Simulation summary

Compound & System & Method & Remark & Result \\
\hline
aluminum substituted for molybdenum at the (103)[010] symmetrical tilt grain boundary in C11b-structured MoSi2 & solute coverage of one atom per 0.99 nm² & r2SCAN & not checked against measurements & segregation energy from a substitutional site in bulk MoSi2 (negative if bound) (most stable site) -0.52 eV \\
Sb on the Si site at the coincidence interface between tetragonal MoSi2(110) and Ta-terminated TaN(0001) in the WC structure & solute coverage 1 atom per 0.71 nm², 4:9 coincidence cell, 0.1° rotation, TaN strained 2.8% and 2.5% & r2SCAN & not checked against measurements; an idealized interface, with no sites tried inside the TaN & segregation energy from a substitutional site in bulk MoSi2 (negative if bound) (most stable site) -0.25 eV \\
B on the Si site at the tetragonal MoSi2(110)‖β-Si3N4(0001) coincidence interface & substitutional solute on the Si sublattice at 1.9 Å from the interfacial plane, 0.53 nm² per solute, 3:1 supercell matching, rotation 29.9°, in-plane strain in Si3N4 of 3.1% and 2.8% & r2SCAN & not checked against measurements; an idealized interface, with no sites tried inside the Si3N4; the solute relaxes over 1 Å off that site & segregation energy from a substitutional site in bulk MoSi2 (negative if bound) -0.39 eV \\
Ti substituting for Mo at the coincidence interface of tetragonal MoSi2(110) with N-terminated TiN(111) & one solute atom per 0.71 nm², matched at 4:9 surface cells, rotated by 0.1°, TiN strained by 0.9% and 0.6% & r2SCAN & not checked against measurements; an idealized interface, with no sites tried inside the TiN; the solute relaxes over 1 Å off that site & segregation energy from a substitutional site in bulk MoSi2 (negative if bound) (most stable site) -2.62 eV \\